compound	symmetry	case	functional	remark	result
Ta3Ru	Pm-3n	-	OFR2	-	volume 16.7 A^3/atom
In2Te	P-3m1	-	DFT-PBEsol	-	volume 29.6 A^3/atom
Y2Zn4AlGa3	C222	-	DFT-HSE06	-	volume 18.3 A^3/atom
Ru2Al3	I4/mmm	-1% uniaxial strain along [100]	DFT-PBEsol	without LO-TO splitting	highest Γ-point phonon frequency 407 cm^-1
Zr2AuZn	P4/mmm	-	DFT-PBEsol	-	formation energy -0.40 eV atom⁻¹
BaSrTa2O6	P4/mmm	-	vdW-DF-cx	-	density of states within about 0.2 eV of the Fermi energy 0.238 states/eV per atom
La3As2Bi	P-3m1	-	HISS	-	density of states within about 0.2 eV of the Fermi energy 0.070 states/eV per atom
Mo4SnGeC2	P-6m2	-	DFT-HSE06	doubtful: it includes the strain energy of another functional's geometry	formation energy -0.03 eV atom⁻¹
Cd3HgS2Te2	P3m1	-1% axial strain in the [0001] direction	HSEsol	-	theoretical energy gap 0.50 eV
Sc7In	Fm-3m	-	PET-OMAD-S (machine-learned potential)	-	modulus of rigidity (Hill average) 17.97 GPa; isotropic Young's modulus in the Voigt–Reuss–Hill (VRH) scheme 48.34 GPa; stiffness matrix element C11 57.54 GPa; stiffness matrix element C12 49.15 GPa; stiffness matrix element C44 41.92 GPa; νH 0.345
CsAuS	Cmcm	-	DFT-r2SCAN	-	lattice parameter a 7.046 Å; b-axis lattice constant 8.513 Å; c 6.802 Å; crystallographic density Dx 5.892 g/cm³; average nearest-neighbor distance ⟨dNN⟩ 2.732 Å
Mg3CdHg2Se6	C2/m	constrained to the Mg3CdHg2S6 lattice	DFT-HSE06	-	theoretical energy gap 1.88 eV